First-principles data

According to r2SCAN+rVV10, a cluster of 4 gold atoms on hydroxylated monoclinic HfO$_{2}$($\bar{1}$11) with 2.3 terminal OH per nm² and 2.3 bridging OH per nm² (lowest-energy structure found, unreacted with the surface) (remark: this method missed its lab check) has an energy per atom to break the cluster up completely into isolated adatoms on the surface of 1.42 eV, an energy required to detach a single atom from the cluster onto the bare surface as an isolated adatom of 2.50 eV, a formation energy per atom with respect to bulk metal of 1.11 eV, a cohesive energy per atom of the adsorbed cluster, including its bonding to the surface, vs. free atoms (positive = bound) of 2.70 eV and a dissociation energy into adsorbed 2-atom and 2-atom clusters of 0.70 eV.
According to r2SCAN+rVV10, a 1T-HfS$_{2}$-monolayer-supported Mn3 cluster (lowest-energy structure found, unreacted with the surface) (remark: this method missed its lab check; its magnetic state differs between methods; the flat form isn't level) has an energy per atom to break the cluster up completely into isolated adatoms on the surface of -0.26 eV, an energy required to detach a single atom from the cluster onto the bare surface as an isolated adatom of -0.19 eV and a cohesive energy per atom of the adsorbed cluster, including its bonding to the surface, vs. free atoms (positive = bound) of 2.14 eV.